{"formula": "hydroxylated (0001) surface of α-Al₂O₃ at a bridging OH coverage of 15.3 nm⁻²", "case": "band of the Al-O stretch of OH bonded to two Al (mixed with the motion of the slab's own bonds; one mode per cell) at the reacting site after the step O-HfCl3* + H2O → O-HfCl2(OH)* + HCl (earlier: HfCl4 binds at O-H and loses Cl as HCl), 1.4 nm² per periodic cell", "xc": "DFT-PBEsol", "remark": "the product may have lower forms", "mean length of the stretching bonds [Å]": 1.809}
{"formula": "clean W(110)", "case": "tetrakis(tert-butoxo)hafnium adsorbed on a full inhibitor layer of butylphosphonic acid (bound by BuPO3H2 → PC4H10O3* + ½ H2; 5.4 per nm²), less one molecule per cell,, surface cell area 1.48 nm², p = 10 Pa", "xc": "transition-state theory on r2SCAN+rVV10", "remark": "not checked against measurements; the reference layer relaxed to a lower form; with estimated vibrations", "log10 of the equilibrium fractional coverage by the intact molecule, ignoring reactions (250 °C)": -9.6}
{"formula": "diamond cubic Si", "case": "Nb on a lattice site (Nb_Si), q = -1, S = 2/2, without phonon–carrier scattering, n_def = 1×10²⁰ cm⁻³", "xc": "HSE06 (partly with r2SCAN force constants) + T-matrix and Boltzmann transport", "remark": "the same calculation in r2SCAN missed its lab check on dopants that give free carriers; leaves out scattering by the defect's spin or reorientation; from a small supercell, whose images affect the defect strongly", "mean phonon-defect scattering rate from the mass change alone (1 THz) [ns⁻¹]": 0.16, "mean phonon-defect scattering rate from the mass change alone (1.5 THz) [ns⁻¹]": 0.99, "mean phonon-defect scattering rate from the mass change alone (2 THz) [ns⁻¹]": 4.7, "mean phonon-defect scattering rate from the mass change alone (3 THz) [ns⁻¹]": 130, "mean phonon-defect scattering rate from the mass change alone (4 THz) [ns⁻¹]": 93, "mean phonon-defect scattering rate from the mass change alone (6 THz) [ns⁻¹]": 51}
{"formula": "InGaZnO4", "sg": "P2/m", "case": "vacancy of Ga next to a vacancy of O, Ga and Zn ordered in rows, charge 0, spin 1/2, on the O site with 2 Ga and 2 Zn at a mean 1.99 Å, about C1 symmetry, nucleus: O with 2 Ga at 1.88 to 2.17 Å and 2 Zn at 1.99 to 2.00 Å, 2.55 Å from the atom with the most spin", "xc": "DFT-HSE06", "remark": "the sign means little, as η is near 1", "quadrupole coupling eQVzz/h of ¹⁷O [MHz]": -2.75, "field-gradient asymmetry η": 1}
{"formula": "aqueous [Mn(C₆H₅O₇)(H₂O)₄]⁻ ion", "case": "octahedral, sextet, ligand bound by 2 carboxyl O, protonated at alcohol O; ligand, in any protonation state: citrate", "xc": "ωB97M-V/SMD//B3LYP-D4 with no outer waters", "intrinsic atomic orbital charge on Mn [e]": 1.45, "intrinsic atomic orbital charge on the citrate ligand [e]": -2.59, "mean intrinsic atomic orbital charge per water ligand [e]": 0.04, "intrinsic atomic orbital charge on the most positive H [e]": 0.431, "spin population on Mn": 4.79}
{"formula": "non-crystalline In–Ga–Zn oxide with [In]:[Ga]:[Zn] = 1:2:1", "case": "Zn atom (bonded to 3 O; to 4 O without the defect; 2.08 Å from the defect) at an O vacancy holding one H (charge +1; as H on metal; the missing O was bonded to 1 Ga and 3 Zn; nearest metals Zn at 1.7 Å, Zn at 1.9 Å, Zn at 2.1 Å, Ga at 2.7 Å and In at 3.5 Å)", "xc": "LAK on r2SCAN geometries", "remark": "such values missed their lab check; a learned potential made the glass; the sign means little, as η is near 1", "quadrupole coupling C_Q of ⁶⁷Zn [MHz]": 41.0}
{"formula": "the aqueous oxidation of the Si-Ge bond of Si(GeH3)3-GeH3 (a cluster model of SiGe) by HO2⁻", "case": "3 further explicit waters, etchant at 1 mol/L, multistep oxidation", "xc": "PBE0-D3(BJ)/SMD//B3LYP-D4", "remark": "this method missed its lab check; the change with temperature is unreliable; ωB97M-V's barriers for Ge and SiGe are far above those from measured etch rates", "log10 of the Eyring rate per bond in s⁻¹ (80 °C, 1 mol/L of etchant)": 2.0}
{"formula": "C", "sg": "Fd-3m", "case": "30° Shockley partial, Burgers vector 1/6⟨112⟩, line along ⟨110⟩, glide plane (111), core structure: shuffle set, without the glide set's core column, dipole array with cores 12 Å apart", "xc": "dielectric-dependent r2SCAN hybrid on r2SCAN geometries", "remark": "not checked against measurements", "line energy (core, elastic and stacking fault parts) [eV/Å]": 2.914}
{"formula": "interstitial B at the coincidence interface of RuAl(110) with Si-terminated 3C-SiC(111)", "case": "one solute atom per 1.64 nm², matched at 13:20 surface cells, rotated by 16.1°, SiC strained by 0.8% and -1.3%", "xc": "RPBE", "remark": "the same calculation in r2SCAN missed its lab check; an idealized interface, with no sites tried inside the SiC; a lower, rearranged form isn't counted; includes a transfer of charge that parted faces wouldn't have", "Rice-Wang change in the work of separation per solute atom (negative if embrittling) (solute on the SiC fracture surface) [eV]": -0.24}
{"formula": "polar orthorhombic (Pca21) Hf0.5Zr0.5O2 with Lu on 12.5% of the cation sites and Nb on 12.5% of the cation sites", "case": "stress-free, one quasi-random Hf12Zr12Lu4Nb4O64 cell", "xc": "r2SCAN+rVV10", "remark": "not checked against measurements", "mean optical permittivity": 5.03}
{"formula": "the aqueous cleavage of the Ge-Ge bond of Ge(SiH3)2(OH)-GeH3 (a cluster model of SiGe) by water", "case": "3 further explicit waters, in pure water, associative path", "xc": "r2SCAN-D4/SMD//B3LYP-D4", "remark": "this method missed its lab check; in ωB97M-V/SMD it lies below a neighboring minimum, so is no barrier from that side", "Gibbs energy of the first transition state relative to the separated reactants (Ge-O forms and H transfer, 25 °C) [kJ/mol]": 112.7, "Gibbs energy of the third transition state relative to the separated reactants (H transfer, 25 °C) [kJ/mol]": 122.6, "Gibbs energy of the fourth transition state relative to the separated reactants (H transfer, 25 °C) [kJ/mol]": 118.7}
{"formula": "amorphous ternary oxide containing gallium and zinc in a mole ratio of 5 to 1", "case": "Ga atom (bonded to 4 O; to 5 O without the defect; 3.65 Å from the defect) at an O vacancy holding one H (charge +1; as H on metal; the missing O was bonded to 3 Ga; nearest metals Ga at 1.8 Å, Ga at 2.0 Å, Ga at 2.0 Å, Zn at 3.2 Å and Ga at 3.4 Å)", "xc": "DFT-r2SCAN", "remark": "not checked against measurements; a learned potential made the glass; includes a lasting rearrangement of the glass; without the cell's charged background, about 0.2 eV higher per unit of positive charge; with the core hole its sign may differ", "initial-state Ga 1s binding-energy shift (relative to its element's mean in the defect-free film) [eV]": 0.23, "initial-state Ga 1s binding-energy shift (relative to the same atom without the defect) [eV]": 0.64}
{"formula": "amorphous SiBCN with 8% H (modelled as Si28B24N54C8H10)", "case": "reaction Si-N + NH3 → Si-NH2 + H-N of one molecule with one Si-N bond, at one 1.74 Å bond picked as typical, with the attacked Si bonded to 4 N, and the leaving N to 1 B and 2 Si at angles of 116° and 121° to the bond", "xc": "r2SCAN on r2SCAN+rVV10 geometries", "remark": "the same calculation in r2SCAN+rVV10 missed its lab check on reaction energies; the glass is a bond-switching model; other bonds change too; this glass's gap and easiest reactions may be those of defects; the attacked bond doesn't fully break", "reaction energy (from the free gas and the empty glass, negative if favourable) [eV]": 1.94}
{"formula": "surface reaction CH₃C(O)CHCHCHCHCH* + O* ⟶ CH₂C(O)CHCHCHCHCH* + OH* on the Mo(110) slab", "xc": "r2SCAN+rVV10//rev-vdW-DF2", "remark": "not checked against measurements", "reaction energy (each species adsorbed separately) [eV]": 0.48}
{"formula": "Cu_4/GaN(101̄0) (clean surface)", "case": "without surface reaction", "xc": "DFT-PBEsol", "remark": "the same calculation in r2SCAN+rVV10 missed its lab check; the flat form isn't level", "energy of the heaped or upright form less the flat-lying form [eV]": 0.56}
{"formula": "single Sn-for-Ti substitution 4.0 Å under the terminating Al plane of Al₃Ti(110)", "case": "Sn moves off-site on relaxation", "xc": "rev-vdW-DF2", "height of Sn above the clean surface's top atoms [Å]": -3.12, "displacement of Sn from the lattice site [Å]": 0.91, "distance from Sn to the nearest Al [Å]": 2.79, "distance from Sn to the nearest Ti [Å]": 3.28, "Bader charge of Sn [e]": -1.04, "largest displacement of a host atom [Å]": 0.83}